Computed values

Compound, Case, Functional, Remark, Result
amorphous form of InGaZnO₄, "Ga atom (bonded to 4 O; to 5 O without the defect; 2.29 Å from the defect) at an O vacancy (charge 0; the missing O was bonded to 1 In and 3 Ga; nearest metals Ga at 1.8 Å, Ga at 2.3 Å, Ga at 2.3 Å, In at 2.4 Å and Ga at 3.6 Å)", DFT (r2SCAN), such values missed their lab check; a learned potential made the glass; it may ionize in a larger cell, quadrupole coupling C_Q of ⁷¹Ga 29.8 MHz; field-gradient asymmetry η 0.15
"amorphous multicomponent oxide with In, Ga and Zn cations in a mole ratio of 1:2:1", "Ga atom (bonded to 4 O; 3.05 Å from the defect) at interstitial H (charge +1; as a hydroxyl; nearest metals Zn at 2.4 Å, In at 2.6 Å, In at 2.6 Å, Ga at 2.9 Å and Ga at 3.0 Å)", LAK on r²SCAN geometries, such values missed their lab check; a learned potential made the glass, quadrupole coupling C_Q of ⁷¹Ga 13.2 MHz